1. Pb$_3$Sn$_2$Se$_2$S$_3$ in C2/m: r²SCAN (remark: doubtful: the gap is so narrow that the bands may be inverted) mean electron mass 0.11 electron masses
2. AlCu in R-3m, (11-20) surface, 8.3 Å thick: vdW-DF density of states within about 0.2 eV of the Fermi level 0.409 states/eV per atom
3. Bi$_2$Sb$_2$SeTe$_5$ in P2/m, sheet, 1-layer: PBE+D3(BJ) electron affinity 4.4 eV
4. Ge3Si3C2 in P3m1, neutral C vacancy (next to 1 Ge and 3 Si), 32-atom cell: PBEsol density of states within about 0.4 eV of the Fermi level 0.190 states/eV per atom
5. Cd$_3$In in Immm, (010) surface, 5.5 Å thick: PBEsol mean distance to the nearest neighbour 2.910 Å, distance between the film's outermost nuclei 2.934 Å, shortest distance between two atoms 2.910 Å
6. SSeTeZn₃ in P3m1, (112̄0) surface, 4.1 Å film: PBE0@PBE calculated smallest direct gap 4.202 eV
7. SnSiO$_4$ in P2: r²SCAN mean electron mass 0.55 electron masses
8. GeSi$_3$C$_6$ in Cm: vdW-DF2 density of states within about 0.4 eV of the Fermi level 0.166 states/eV per atom
9. WVC in P3m1: r²SCAN calculated band gap 0.0 eV
10. ZrSnSe$_4$ in P-3m1, In replacing Zr (InZr), 11.1% In substitution: PBE+D3(BJ) lattice constant a 3.794 Å, lattice constant c 12.04 Å, mean distance from the doped site to its 6 nearest neighbours 2.780 Å, change in volume per atom -0.059 %
11. Cd$_4$ZnS$_5$ in Cm: PBEsol volume 23 Å³ per atom
12. matlockite-type BaFCl in P4/nmm, (100) surface, 10.9 Å thick: PBE ionization potential 6.0 eV
13. alpha-cristobalite silica, neutral H interstitial defect (H$_{\mathrm{i}}$), 24 atoms per supercell: PBE0@PBE calculated widest gap near the Fermi level 5.941 eV, calculated gap between filled and empty levels 5.941 eV, net spin moment of the cell 1 μB, largest spin moment on one atom 0.263 μB [measured: undoped SiO2 (amorphous, fused silica): band gap = 9.0 eV (298 K)]
14. Ga$_3$N$_2$As in I-4m2, (100) surface, 7.0 Å thick: PBE density of states within about 0.2 eV of the Fermi level 0.091 states/eV per atom
15. GaAl5As2P4 in Cm, Te substituting for P (site 2 of 4), 1 in 12: PBE density of states within about 0.4 eV of the Fermi level 0.208 states/eV per atom
16. zirconium germanate (ZrGeO$_4$) in I4$_1$/a, (001) surface, 7.9 Å thick: PBE0@PBE ionization potential 9.2 eV
17. InGa$_2$P$_3$ in I-4m2, neutral In vacancy defect (VIn), 30 atoms per supercell: PBEsol net spin moment of the cell 1.062 μB, largest spin moment on one atom 0.090 μB
18. Ta$_3$WGe$_4$Si$_4$ in Cm: MACE-MPA-0 (machine-learned potential) transverse speed of sound in a polycrystal 3.344 km/s, elastic Debye temperature 445.4 K
19. C1b MnAuSb, Co replacing Mn (CoMn), 25% Co substitution: r²SCAN (remark: not the ground state) density of states within about 0.4 eV of the Fermi level 0.677 states/eV per atom, spin polarisation near the Fermi level -63.87 %, net spin moment of the cell 16.35 μB, largest spin moment on one atom 4.348 μB
20. Bi2SO5 in Aem2: HSE06@PBE calculated widest gap near the Fermi level 3.908 eV, calculated gap between filled and empty levels 3.908 eV
21. NaLiCr$_2$F$_8$ in Immm: PBEsol net moment 0.5 μB per atom
22. CuScW2O8 in C2/c: PBE volume 12 Å³ per atom
23. WMoNi$_4$ in C2/m, (100) surface, 3.8 Å thick: PBEsol work function 5.2 eV
24. LiSc in P4/mmm: PET-OMAD-S (machine-learned potential) volume 21 Å³ per atom
25. Ge5Sn3 in Pm, Ga substituting for Sn (site 3 of 3), 16.7% Ga: PBE density of states within about 0.4 eV of the Fermi level 0.170 states/eV per atom
26. VPdNi$_2$Ge$_2$ in P4mm: PBEsol volume 13 Å³ per atom
27. palladium (Pd), (001) surface, 17.6 Å thick: r²SCAN+SOC surface energy 1.8 J/m² [measured: Pd (fcc, Fm-3m): mean surface energy = 2.1 J/m²]
28. Sc$_3$InN$_4$ in R-3m, (11-20) surface, 8.0 Å thick: r²SCAN (remark: doubtful: it includes the strain energy of another functional's geometry) surface energy 2.7 J/m²
29. La$_3$Te$_2$S in I4/mmm: r²SCAN+D3(BJ)-ATM bulk modulus 63 GPa
30. Cu$_4$OSe in P-43m: MACE-MPA-0 (machine-learned potential) lowest optical phonon at the zone centre (negative if imaginary) -59.79 cm⁻¹
31. 3C-silicon carbide in F-43m, (110) surface, H-terminated 20.0 Å slab: PBE electron affinity 3.5 eV
32. Hf$_3$ZrO$_8$ in Pmm2, Si replacing Hf (SiHf) (site 2 of 2), 1 out of 6: HSE06@PBE calculated widest gap near the Fermi level 6.020 eV, calculated gap between filled and empty levels 6.020 eV